Calculations on an In atom (bonded to 6 O; 3.87 Å from the defect) at an O vacancy holding one H (charge +1; as H on metal; the missing O was bonded to 2 In and 1 Zn; nearest metals In at 2.1 Å, In at 2.1 Å, Zn at 2.2 Å, In at 3.2 Å and Zn at 3.2 Å) in amorphous oxide with a metal composition of In:Ga:Zn = 5:1:3 with DFT (r2SCAN) (remark: not checked against measurements; a learned potential made the glass; without the cell's charged background, about 0.2 eV higher per unit of positive charge; with the core hole its sign may differ) yield an initial-state ΔBE(In 1s) vs. the In mean in the defect-free film of -0.22 eV and an initial-state In 1s core-level binding energy shift relative to the same atom in the defect-free structure of -0.05 eV.
With DFT (r2SCAN), we obtain for an In atom (bonded to 5 O; 2.58 Å from the defect) at an O vacancy (charge +2; the missing O was bonded to 4 In; nearest metals In at 2.0 Å, In at 2.1 Å, In at 2.3 Å, In at 2.6 Å and In at 3.4 Å) in amorphous In-Zn oxide (In:Zn = 2:1) (remark: not checked against measurements; a learned potential made the glass; without the cell's charged background, about 0.2 eV higher per unit of positive charge; with the core hole its sign may differ) an initial-state ΔBE(In 1s) vs. the In mean in the defect-free film of -0.03 eV and an initial-state In 1s core-level binding energy shift relative to the same atom in the defect-free structure of 0.01 eV.
With DFT (r2SCAN), we obtain for an In atom (with a share of the trapped electrons; neighbours O at 2.18, 2.22, 2.34, 2.35 and 2.51 Å; nearest metal Ga at 3.11 Å; 2.2 Å from the defect) at an O vacancy holding one H (charge -1; as H on metal; the missing O was bonded to 1 In and 2 Ga; nearest metals Ga at 1.9 Å, Ga at 2.0 Å, In at 2.2 Å, In at 3.1 Å and Ga at 3.2 Å) in a-InGaO (In:Ga = 1:1) (remark: not checked against measurements; a learned potential made the glass; it may ionize in a larger cell; metals trap two of the electrons, and in HSE06 such forms are almost never as stable as charge +1; without the cell's charged background, about 0.2 eV higher per unit of positive charge; with the core hole its sign may differ) an initial-state ΔBE(In 1s) vs. the In mean in the defect-free film of 0.24 eV and an initial-state In 1s core-level binding energy shift relative to the same atom in the defect-free structure of 0.03 eV.
With DFT (r2SCAN), we obtain for an In atom (bonded to 6 O; to 5 O without the defect; 3.92 Å from the defect) at interstitial H (charge -1; as H on metal; nearest metals Zn at 1.6 Å, Zn at 1.7 Å, Zn at 2.5 Å, Zn at 2.9 Å and Zn at 3.1 Å) in low-density amorphous InGaZnO4 (5.53 g/cm³) (remark: not checked against measurements; a learned potential made the glass; usually not the lowest form at this charge; includes a lasting rearrangement of the glass; without the cell's charged background, about 0.2 eV higher per unit of positive charge; with the core hole its sign may differ) an initial-state ΔBE(In 1s) vs. the In mean in the defect-free film of -0.07 eV and an initial-state In 1s core-level binding energy shift relative to the same atom in the defect-free structure of 0.03 eV.